Computed values

monoclinic ScSi₂ (space group C2/m, #12) by SCAN+rVV10 -> density of states within about 0.2 eV of the Fermi level 0.367 states/eV per atom
rhombohedral BiCo₂O₆Sb (space group R3̄, #148) by WC -> density of states within about 0.2 eV of the Fermi level 0.752 states/eV per atom, spin polarisation near the Fermi level -100 %, largest spin moment on one atom 2.493 μB
monoclinic ordered Ba₀.₂Sr₀.₈O (space group C2/m, #12) by DFT (PBEsol) -> volume 17.7 Å³ per atom
SbAs5S3Se6 (space group Cm), -3% uniaxial strain along [100] by rev-vdW-DF2 -> computed band gap 0.27 eV
cubic I₆NbRb₂ (space group Fm3̄m, #225) by DFT (r2SCAN) -> Poisson's ratio (Hill average) 0.294, longitudinal speed of sound in a polycrystal 2.088 km/s, transverse speed of sound in a polycrystal 1.128 km/s, elastic Debye temperature 107.6 K
orthorhombic HfNiSi₂ (space group Pmn2₁, #31) by PBEsol+DMFT -> largest lasting moment of a d shell in the paramagnet 0.021 μB, largest instantaneous moment of a d shell 0.974 μB, mass enhancement of the quasiparticles 1.042
rhombohedral MgMoN₂ (space group R3̄m, #166) by r2SCAN+D3(BJ) -> density of states within about 0.2 eV of the Fermi level 0.303 states/eV per atom, mean Fermi velocity 4.587 10⁵ m/s
MgGa2HfO6 (space group R3) by hybrid DFT (HSE06) -> onset of strong absorption (10 per μm) 6.103 eV, reflectance at 589 nm 9.842 %, refractive index at 589 nm 1.914, extinction coefficient at 589 nm 0.000, refractive index at 193 nm 2.337, extinction coefficient at 193 nm 0.201
Au6InSn2 (space group C2/m) by DFT (PBEsol) -> lattice constant a 8.583 Å, lattice constant b 4.938 Å, lattice constant c 8.644 Å, density 14.40 g/cm³, mean distance to the nearest neighbour 2.834 Å, β of the conventional cell 105.1 °
trigonal Pt₂S₆V (space group P3̄m1, #164), under an applied pressure of 8 GPa by OFR2 -> density of states within about 0.2 eV of the Fermi level 0.304 states/eV per atom, spin polarisation near the Fermi level 65.80 %, largest spin moment on one atom 1.345 μB
rhombohedral LaMg₂O₆Ta (space group R3̄, #148), under uniaxial strain of +2% in the [112̄0] direction by hybrid DFT (HSE06) -> lattice constant c 14.25 Å, density 5.972 g/cm³, mean distance to the nearest neighbour 2.040 Å, shortest distance from Ta to its first shell of neighbours 1.994 Å, longest distance from Ta to its first shell of neighbours 2.002 Å, mean transverse strain -0.526 %
rhombohedral CNb₂Se₂ (space group R3̄m, #166), cell parameters taken from Nb₂CS₂ by r2SCAN+D3(BJ) -> mean distance to the nearest neighbour 2.364 Å, mean distance from the Se site to its 3 nearest neighbours 2.586 Å
Ta5Cd2C3 (space group R-3m) by PET-OMAD-S (machine-learned potential) (remark: without LO-TO splitting) -> top optical phonon 723 cm⁻¹
orthorhombic ordered PbAs₀.₅P₀.₅ (space group Amm2, #38) by MS2 -> computed band gap 0.00 eV
cubic O₃SrTi (space group Pm3̄m, #221), +1.2% equibiaxial strain in (111) by DFT (PBEsol) -> lattice constant a 3.913 Å, density 5.088 g/cm³, mean distance to the nearest neighbour 2.115 Å, shortest distance from Ti to its first shell of neighbours 1.956 Å, longest distance from Ti to its first shell of neighbours 1.956 Å, strain normal to the (111) plane -0.754 % [measured: unstrained O3SrTi (Pm-3m): density 5.122 g/cm³ (293 K); unstrained O3SrTi (perovskite, Pm-3m): a = 3.905 Å (298 K)]
Hf3Ta2NbN6 (space group P3m1) by SevenNet-l3i5 (machine-learned potential) -> elastic constant C44 120.8 GPa, Poisson's ratio (Hill average) 0.303, longitudinal speed of sound in a polycrystal 5.922 km/s, transverse speed of sound in a polycrystal 3.145 km/s, elastic Debye temperature 466.4 K
trigonal Ge₄Ru (space group P3₁21, #152) by r2SCAN+rVV10 (remark: doubtful: it includes the strain energy of another functional's geometry) -> energy of formation -0.03 eV per atom
Ga4SbAs3 (space group P63mc) by DFT (PBEsol) -> elastic constant C44 30.89 GPa, Poisson's ratio (Hill average) 0.249, Vickers hardness (empirical estimate) 5.729 GPa, longitudinal speed of sound in a polycrystal 4.589 km/s, transverse speed of sound in a polycrystal 2.653 km/s, elastic Debye temperature 303.6 K
Ag2Ni5 (space group I4/mmm) by DFT (PBEsol) -> density of states within about 0.2 eV of the Fermi level 1.331 states/eV per atom, spin polarisation near the Fermi level -68.79 %, shear modulus (Hill average) 62.22 GPa, Young's modulus (Hill average) 167.4 GPa, elastic constant C11 276.3 GPa, elastic constant C12 111.0 GPa
monoclinic Mg₃N₄W (space group C2/m, #12) by mTASK -> hole mass (harmonic mean over directions) 0.828 m_e
orthorhombic N₂STi₂ (space group Cmc2₁, #36), under uniaxial strain of +1% in the [001] direction by DFT (PBEsol) -> energy relative to the unstrained cell 0.398 meV/atom, uniaxial stress, positive in tension 0.732 GPa
CdZn4Se3Te2 (space group Cm), -0.8% biaxial strain in the (001) plane by hybrid DFT (HSE06) -> computed smallest direct gap 1.643 eV, energy relative to the unstrained cell 0.850 meV/atom, mean in-plane stress, positive in tension -0.646 GPa
trigonal CGe₃Si₃Ta (space group P3m1, #156) by rSCAN -> computed band gap 0.00 eV
cubic Hf₃Pd (space group Pm3̄n, #223) by PET-OMat-S (machine-learned potential) -> volume 20.1 Å³ per atom